DFT results

* cuprite (cuprous oxide), at p = 8 GPa: DFT (r2SCAN) electron effective mass 0.94 electron masses; vs measured: Cu2O (Pn-3m) at ambient pressure: electron mass 0.96 m_e
* ordered IrGe$_{0.5}$Si$_{0.5}$ in Fm$\bar{3}$m: DFT-PBE (remark: doubtful: it includes the strain energy of another functional's geometry) formation energy -0.06 eV per atom
* Heusler TiPd2Al in Fm-3m: PET-OMAD-S (machine-learned potential) formation energy -0.77 eV per atom
* Cu in Fm-3m: DFT (LDA) density of states within about 0.2 eV of the Fermi level 0.277 states/eV per atom, mean Fermi velocity 11.50 10⁵ m/s, Drude plasma energy (mean over directions) 9.490 eV, resistivity times mean free path, ρλ (mean over directions) 6.315 10⁻¹⁶ Ω m²; vs measured: plasma energy 8.7 eV (Drude fit with constant interband permittivity)